At the AM05 level, Heusler MnCo2Ge (remark: without LO-TO splitting) shows a highest zone-center phonon of 277 cm-1.
According to PBEsol, intermetallic Ta3Rh5 [Cmmm] (-0.8% biaxial strain in the (001) plane) (remark: without LO-TO splitting) has a highest zone-center phonon of 221 cm-1.
According to PBEsol, Mg4Cd2TeSe5 [P1] (-1% uniaxial strain along [001]) (remark: without LO-TO splitting) has a highest zone-center phonon of 292 cm-1.
According to vdW-DF-cx, intermetallic RhSn2 [I4/mcm] (+2% biaxial strain in the (001) plane) (remark: without LO-TO splitting) has a highest zone-center phonon of 230 cm-1.
According to PBEsol, Ca2Sn3O8 (calcium tin oxide) [C2/m] (+2% uniaxial strain along [010]) (remark: without LO-TO splitting) has a highest zone-center phonon of 602 cm-1.
At the PBEsol level, CdMg4S2Se3 [R3m] (remark: without LO-TO splitting) shows a highest zone-center phonon of 380 cm-1.
At the PET-OMAD-S+D3(BJ) (machine-learned potential) level, Zn3GaAlS6 (zinc gallium aluminum sulfide) [R3m] (remark: without LO-TO splitting) shows a highest zone-center phonon of 443 cm-1.
At the r2SCAN level, intermetallic NbRh2 [Cmcm] (on the lattice of WRh2) (remark: without LO-TO splitting) shows a highest zone-center phonon of 235 cm-1.
At the r2SCAN level, Fe2CoGe (iron cobalt germanide) [P4/mmm] (+1% biaxial strain in the (100) plane, other dimensions held) (remark: without LO-TO splitting) shows a highest zone-center phonon of 270 cm-1.
According to HSE06, intermetallic CdZrZn2 [P4/mmm] (on the lattice of MgZrZn2) (remark: without LO-TO splitting) has a highest zone-center phonon of 195 cm-1.
According to PBEsol, intermetallic BaSc2Y [P4/mmm] (remark: without LO-TO splitting) has a highest zone-center phonon of 171 cm-1.
According to r2SCAN+D3(BJ), W2S3Te [P3m1] (-1% uniaxial strain along [11-20]) (remark: without LO-TO splitting) has a highest zone-center phonon of 429 cm-1.
At the PET-MAD-S 1.6 (machine-learned potential) level, CaPtN (calcium platinum nitride) [P42/mmc] (remark: without LO-TO splitting) shows a highest zone-center phonon of 863 cm-1.
At the PET-MAD-S 1.6 (machine-learned potential) level, intermetallic Y3Au2Ga [P4/mmm] (remark: without LO-TO splitting) shows a highest zone-center phonon of 164 cm-1.
According to rVV10, OF2 [I41/amd] (at 1 GPa) (remark: without LO-TO splitting) has a highest zone-center phonon of 918 cm-1.
At the SG4 level, Mg5S4Te [I-4m2] (remark: without LO-TO splitting) shows a highest zone-center phonon of 380 cm-1.
At the r2SCAN level, Sc6AlGaN2 (scandium aluminum gallium nitride) [Fm-3m] (remark: without LO-TO splitting) shows a highest zone-center phonon of 519 cm-1.
According to vdW-DF-cx, BaSrS2O8 [R-3] (remark: without LO-TO splitting) has a highest zone-center phonon of 1099 cm-1.
According to r2SCAN, Cd2Zn2S3Te [R3m] (-1% biaxial strain in the (0001) plane) (remark: without LO-TO splitting) has a highest zone-center phonon of 333 cm-1.
According to PBEsol, BaPbCl4 [P4/mmm] (remark: without LO-TO splitting) has a highest zone-center phonon of 201 cm-1.
According to r2SCAN, intermetallic WNi3Ga2 [P4/mmm] (remark: without LO-TO splitting) has a highest zone-center phonon of 238 cm-1.
At the r2SCAN level, Cu2MgSiS4 [Pc] (remark: without LO-TO splitting) shows a highest zone-center phonon of 517 cm-1.
At the HSE06 level, Al2SiTe [I-42d] (remark: without LO-TO splitting) shows a highest zone-center phonon of 475 cm-1.
According to PBEsol, KLi2F3 (potassium lithium fluoride) [Immm] (-1.6% biaxial strain in the (010) plane) (remark: without LO-TO splitting) has a highest zone-center phonon of 501 cm-1.